At the PBEsol + Landauer transport level, hydrogen at a Σ3 (112)[1-10] symmetrical tilt grain boundary in face-centered cubic iridium (solute in interstitial positions, 5.52 per nm² of boundary area) (remark: the same calculation in r2SCAN missed its lab check on pure metals' clean boundaries; may not be converged) shows a solute-induced increase in specific grain boundary resistance of -0.055 fΩ m², a RA product of 0.508 fΩ m², a mean electron reflectance of 50.6 % and a G/A (Landauer) of 0.9945 ×10¹⁵ S/m².